Calculated properties

## bare (0001)-oriented ruthenium surface, C atom (in C5H5; bonded to H and 2 C, and to Ru of the surface; one of 4 alike) of the adsorbed product of the step RuCp2 → Ru(C5H5)* + C5H5*, coverage 0.99 per nm²
r²SCAN ΔSCF on r²SCAN+rVV10 geometries results
remark: its lab check passed, but had no case like this; the product may have lower forms
core-level C 1s binding energy (from the Fermi level, calibrated to one measured line): 284.00 eV